Calculated properties

With r2SCAN+D3(BJ), we obtain for a sheet of TaSTe in R3m (2 layers thick) a calculated energy band gap of 0.00 eV.

Calculations on TaW3Si3Ge in Pmm2 with PBE yield a density of states within about 0.4 eV of the Fermi energy of 0.588 states/eV per atom.

Calculations on the (001) surface of InBi in P4/nmm (14.7 Å film) with PBEsol (remark: doubtful) yield a density of states within about 0.2 eV of the Fermi energy of 0.343 states/eV per atom.

Calculations on ordered BaMo₀.₅W₀.₅O₄ in I-4 with PBEsol yield a formation enthalpy of -2.64 eV per atom.

With PBE+D3(BJ), we obtain for the V(Bi) (q = 0) defect (next to 4 S and 1 Te) in ordered BiSbS₁.₅Te₁.₅ in Cm (simulation box of 30 atoms) (remark: doubtful) a M_tot per cell of 0.022 μB and a maximum local spin moment of 0.002 μB.

Calculations on chromium trioxide in Ama2 with HSE06 yield a calculated maximum bandgap in the neighbourhood of the Fermi energy of 3.413 eV and a calculated energy gap between occupied and unoccupied states of 3.413 eV. Measurements on it find a band gap of 2.0 eV.

With r²SCAN, we obtain for ordered In₀.₅Al₀.₅P₀.₇₅As₀.₂₅ in Pmm2 an atomic volume of 23.6 Å³/atom.

With mBJ, we obtain for P substituting for Ge in GeSi7 in P-43m (1 in 8) a calculated maximum bandgap in the neighbourhood of the Fermi energy of 1.015 eV and a calculated energy gap between occupied and unoccupied states of 0.000 eV.

With r²SCAN, we obtain for the MoTa₆(001) surface in C2/m (7.2-Å-thick slab) (remark: doubtful: it includes the strain energy of another functional's geometry) a surface energy per unit area of 2.98 J/m².

Calculations on Si₆ON₇ in Pm (two solute atoms near each other) with PBEsol yield a unit-cell parameter a of 7.881 Å, a unit cell dimension b of 5.815 Å, a c lattice constant of 7.632 Å and a minimum O–O separation of 3.775 Å.

Calculations on the AuTlP₂(11-20) surface in R3m (8.1-Å-thick slab) with PET-MAD-S 1.6 (machine-learned potential) yield a surface energy per unit area of 0.41 J/m².

Calculations on InGaPSb in P3m1 with WC yield a calculated energy gap between occupied and unoccupied states of 0.000 eV.

Calculations on the S(Se) defect (site 3 of 3) in ordered HfSe₁.₅Te₀.₅ in P3m1 (substituted fraction x = 1/12) with PBE+D3(BJ) yield a unit-cell parameter a of 3.734 Å, a c lattice constant of 12.47 Å, an avg. dopant–NN distance (3 neighbors) of 2.544 Å and a ΔV_atom/V_atom of -0.623 %.

Calculations on AgLi₃Cl₃Br in I4mm with PBEsol yield a harmonic mean of the directional hole effective masses of 1.323 m_0.

Calculations on the VNbO₅(010) surface in Cm (9.3-Å-thick slab) with HSE06 yield a calculated direct gap Eg,dir of 3.285 eV.

Calculations on the Pt(Ni) (q = 0) defect in L12 NiPt₃ (simulation box of 32 atoms) with PBE yield a density of states within about 0.4 eV of the Fermi energy of 1.464 states/eV per atom, a spin polarization P close to the Fermi level of -7.68 % and a maximum local spin moment of 0.902 μB.